Simulation summary

The Ge–C complex (Ge(Al)–C(Al)) in α-Al₂O₃ (R3̄c, #167) (charge +1, spin 1/2, about C3 symmetry, nucleus: Al with 6 O at 1.84 to 1.97 Å, 2.84 Å from the atom with the most spin, mean of 3 alike) was studied in r2SCAN on HSE06 geometries, where its quadrupole coupling constant CQ(²⁷Al) equals 5.43 MHz and its net unpaired spin inside the atomic Voronoi polyhedron equals 0.001 electrons.
Within HSE, a Li-on-Al substitution (Li(Al)) in w-AlN (charge -1, spin 1/2, about C3v symmetry, nucleus: Al with 4 N at 1.87 to 1.91 Å, 1.89 Å from the atom with the most spin, mean of 3 alike) is found to have a quadrupole coupling constant CQ(²⁷Al) of 5.51 MHz, a η of 0.36, a net unpaired spin inside the atomic Voronoi polyhedron of -0.003 electrons, a PAW-sphere s spin population of the atom of -0.003 electrons, a PAW-sphere p spin population of the atom of -0.005 electrons and a d-projected spin magnetization within the atom's PAW sphere of 0.003 electrons.